DFT results

Task: estimate the SevenNet-0 (machine-learned potential) result for Sr2CaTaO6 [C2/m, monoclinic].
Answer: bulk modulus B0 101 GPa